The (001) surface of NbIr2 (I41/amd) (12.0 Å film) was studied in MACE-MPA-0 (machine-learned potential), where its specific surface energy equals 2.61 J m-2.

Within vdW-DF3-opt2, the (001) facet of orthorhombic zirconium copper silicide (ZrCuSi) (Pnma, orthorhombic) (14.4 Å film) (remark: doubtful: it includes the strain energy of another functional's geometry) is found to have a specific surface energy of 2.53 J m-2.

The (010) facet of monoclinic copper cadmium aluminum telluride (CuCdAlTe3) (Cm, monoclinic) (4.3 Å film) was studied in HSE, where its specific surface energy equals 0.24 J m-2.

Within HSE, the (100) surface of PbB2Se4 (I422) (11.1 Å film) is found to have a specific surface energy of 0.19 J m-2.

Within GGA-PBEsol, the (110) surface of Ir2Co3 (I4/mmm) (7.5 Å film) is found to have a specific surface energy of 3.05 J m-2.

the cubic Pd-In compound Pd3In(311) surface (Pm-3m, cubic) (6.0 Å film) was studied in vdW-DF-C09 (remark: doubtful: it includes the strain energy of another functional's geometry), where its specific surface energy equals 1.89 J m-2.

Within HSE, the tetragonal Mg-Zr-Pt compound MgZr2Pt(110) surface (P4mm, tetragonal) (4.7 Å film) (remark: doubtful: it includes the strain energy of another functional's geometry) is found to have a specific surface energy of 1.49 J m-2.

the orthorhombic strontium tungsten oxide(110) surface (Cmc2_1, orthorhombic) (3.7 Å film) was studied in r²SCAN, where its specific surface energy equals 0.43 J m-2.

the tetragonal Pr-Cu-Cd compound PrCu9Cd2(100) surface (P4/mbm, tetragonal) (8.3 Å film) was studied in GGA-PBEsol, where its specific surface energy equals 1.54 J m-2.

The (001) facet of monoclinic magnesium selenide (MgSe2) (C2/m, monoclinic) (9.7 Å film) was studied in MS0 (remark: doubtful), where its specific surface energy equals 0.41 J m-2.

Within r²SCAN, the (11-20) surface of OsTlO3 (R-3) (10.9 Å film) (remark: doubtful: it includes the strain energy of another functional's geometry) is found to have a specific surface energy of 0.53 J m-2.

the rhombohedral La-Ag-Zn compound LaAg2Zn(10-10) surface (R-3m, rhombohedral) (7.9 Å film) was studied in PET-OMat-S (machine-learned potential) (remark: doubtful: the cells may differ in a second way, such as a distortion that only some of them made, so their differences needn't come from the stated change), where its specific surface energy equals 0.65 J m-2.

the tetragonal Ti-V compound TiV(001) surface (P4/nmm, tetragonal) (19.3 Å film) was studied in MEAM (force field), where its specific surface energy equals 2.88 J m-2.

the stannite Ag2CdGeSe4(100) surface (I-42m, tetragonal) (8.8 Å film) was studied in r²SCAN, where its specific surface energy equals 0.59 J m-2.

The (0001) facet of hexagonal iron arsenide (Fe3As) (P6_3/mmc, hexagonal) (4.2 Å film) was studied in BEEF-vdW (remark: doubtful: it includes the strain energy of another functional's geometry), where its specific surface energy equals 1.37 J m-2.

the tetragonal Hf-Mo-Pd compound Hf4MoPd3(110) surface (P4/mmm, tetragonal) (9.2 Å film) was studied in HSE12s (remark: doubtful: it includes the strain energy of another functional's geometry), where its specific surface energy equals 1.80 J m-2.

Within r2SCAN+D3(BJ)-ATM, the tetragonal Nb-Sn compound NbSn2(001) surface (I4/mmm, tetragonal) (18.5 Å film) is found to have a specific surface energy of 1.24 J m-2.

the monoclinic Sc-Pd-Au compound ScPdAu4(010) surface (C2/m, monoclinic) (8.6 Å film) was studied in PET-OMAD-S (machine-learned potential), where its specific surface energy equals 1.34 J m-2.

The (100) surface of Cs2NiH4 (I4/mmm) (9.1 Å film) was studied in LDA, where its specific surface energy equals 0.28 J m-2.

the CuAl2-type iron digermanide(100) surface (5.8 Å film) was studied in r²SCAN, where its specific surface energy equals 1.05 J m-2.

Within HSE, the perovskite lanthanum titanium trioxide(100) surface (Pnma, orthorhombic) (5.6 Å film) (remark: doubtful: it includes the strain energy of another functional's geometry) is found to have a specific surface energy of 1.03 J m-2.

The (010) surface of Fe3B (Pnma) (6.5 Å film) was studied in PBEsol+SOC, where its specific surface energy equals 3.30 J m-2.

The (001) surface of TiNi2Cu (Pmmn) (8.7 Å film) was studied in LDA (remark: doubtful: it includes the strain energy of another functional's geometry), where its specific surface energy equals 2.44 J m-2.

the monoclinic GaAlS2Se(010) surface (Cm, monoclinic) (9.3 Å film) was studied in HSE (remark: doubtful: the cells may differ in a second way, such as a distortion that only some of them made, so their differences needn't come from the stated change), where its specific surface energy equals 0.42 J m-2.

the tetragonal MgCdSSe(110) surface (P4/mmm, tetragonal) (16.3 Å film) was studied in HSE, where its specific surface energy equals 0.22 J m-2.

Within HSE12, the (100) facet of monoclinic cesium calcium manganese chloride (CsCaMnCl6) (C2, monoclinic) (3.5 Å film) (remark: doubtful: it includes the strain energy of another functional's geometry) is found to have a specific surface energy of 0.15 J m-2.

the cubic Rh-Ni compound RhNi3(111) surface (Pm-3m, cubic) (8.2 Å film) was studied in LDA (remark: doubtful: it includes the strain energy of another functional's geometry), where its specific surface energy equals 2.43 J m-2.

Within PET-OMat-S (machine-learned potential), the tetragonal Ru-Pt compound Ru3Pt5(110) surface (P4/mmm, tetragonal) (3.8 Å film) is found to have a specific surface energy of 2.19 J m-2.

The (11-20) facet of trigonal sodium lithium beryllium phosphide (NaLiBe2P2) (P-3m1, trigonal) (7.3 Å film) was studied in HSEsol (remark: doubtful: it includes the strain energy of another functional's geometry), where its specific surface energy equals 0.81 J m-2.

Within GGA-PBEsol, the (100) facet of tetragonal hafnium platinum silicide (Hf2PtSi2) (P4/mbm, tetragonal) (6.3 Å film) is found to have a specific surface energy of 2.11 J m-2.

The (111) facet of vacancy-ordered double perovskite cesium hexabromostannate(IV) (12.5 Å film) was studied in PET-MAD-S 1.6+D3(BJ) (machine-learned potential), where its specific surface energy equals 0.15 J m-2.

Within AM05, the (100) surface of Ca3Pt2Au (Cmmm) (9.8 Å film) (remark: doubtful: it includes the strain energy of another functional's geometry) is found to have a specific surface energy of 0.83 J m-2.